Within derived from the study of a defect (r²SCAN, against HSE06's band edges), and from the study of self-trapping (r²SCAN, with the carrier's self-interaction removed), hydrogen at an interstitial site in CaC2-type barium peroxide is found to have an energy cost of replacing a hole with a proton of 0.73 eV.